formula	system	functional	remark	result
α-cristobalite SiO2(101) with 4.9 single silanols per nm²	reaction O-SiMe(NMe2)2* + NH3 → O-SiMe(NH2)(NMe2)* + HNMe2 (co-reactant's ligand exchange; following O-H* + SiMe(NMe2)3 → O-SiMe(NMe2)2* + HNMe2; the grafted Si is bonded to one O of the surface), 1.63 nm² cell	r2SCAN+rVV10	-	highest occupied level of the slab (before the step, relative to vacuum) -5.11 eV; lowest unoccupied level of the slab (before the step, relative to vacuum) -0.97 eV; change in the cell's outward dipole (at the transition state, from the surface before the step) 0.52 e Å
Si0.5Ge0.5(100)-(2×1):H (one H per dimer atom)	etch step (*Ge)(*Si)(*SiH)Ge(OH) + H2O(g) + H2O(g) → (*Si)(*SiH)Ge(OH)2 + *GeH + H2O(g) (H2O breaking the Ge-Ge back bond, with a second H2O as the proton's relay), reactive Ge (initial bond lengths to O, Si, Si, Ge of 1.81, 2.40, 2.47, 2.45 Å), scission of the 2.45 Å bond, 1.22 nm² supercell	r2SCAN+rVV10	its k-points omit Γ, so the gap may be too wide; one random arrangement of the alloy	highest occupied level of the slab (before the step, relative to vacuum) -5.06 eV; lowest unoccupied level of the slab (before the step, relative to vacuum) -3.41 eV; highest occupied level of the slab (after the step, with any gaseous product gone, relative to vacuum) -5.18 eV